RhCu (No. 187), under biaxial strain of -2% in the (0001) plane; PBEsol; lattice constant a 2.571 Å; lattice constant c 4.325 Å; density 11.16 g/cm³; mean distance to the nearest neighbour 2.571 Å; shortest distance from Rh to its first shell of neighbours 2.571 Å; longest distance from Rh to its first shell of neighbours 2.623 Å
InGa₃N₂AsP (No. 8); PBE; lattice constant a 11.97 Å; lattice constant b 3.705 Å; lattice constant c 6.415 Å; density 5.423 g/cm³; mean distance to the nearest neighbour 2.121 Å; β of the conventional cell 99.79 °
η2-AlCu (No. 12), under biaxial strain of +1.2% in the (100) plane; PBE; lattice constant a 12.10 Å; lattice constant b 4.151 Å; lattice constant c 7.010 Å; density 5.234 g/cm³; mean distance to the nearest neighbour 2.484 Å; shortest distance from Al to its first shell of neighbours 2.402 Å [lab value: unstrained AlCu (η, C2/m): density 5.31 g/cm³]
zinc tin nitride (No. 115); PBE; lattice constant a 3.416 Å; lattice constant c 4.769 Å; density 6.328 g/cm³; mean distance to the nearest neighbour 2.076 Å
Ge₅Si₃ (No. 160), ε_[0001] = +2.25%, uniaxial; PBEsol; lattice constant a 3.926 Å; lattice constant c 39.43 Å; density 4.234 g/cm³; mean distance to the nearest neighbour 2.415 Å; shortest distance from Si to its first shell of neighbours 2.411 Å; longest distance from Si to its first shell of neighbours 2.434 Å
WSiC₂ (No. 186), ε_[112̄0] = +3%, uniaxial; PBE; lattice constant a 3.114 Å; lattice constant c 11.20 Å; density 8.181 g/cm³; mean distance to the nearest neighbour 1.944 Å; shortest distance from W to its first shell of neighbours 2.041 Å; longest distance from W to its first shell of neighbours 2.132 Å
Pt₃TeSe₅ (No. 156); r²SCAN+D3(BJ); lattice constant a 3.790 Å; lattice constant c 15.51 Å; density 9.536 g/cm³; mean distance to the nearest neighbour 2.544 Å; shortest distance from Pt to its first shell of neighbours 2.527 Å; longest distance from Pt to its first shell of neighbours 2.622 Å
NiVTe₄ (No. 11), ε_[010] = +1.2%, uniaxial; PBEsol; lattice constant a 6.108 Å; lattice constant b 3.626 Å; lattice constant c 12.93 Å; density 7.199 g/cm³; mean distance to the nearest neighbour 2.563 Å; shortest distance from Te to its first shell of neighbours 2.532 Å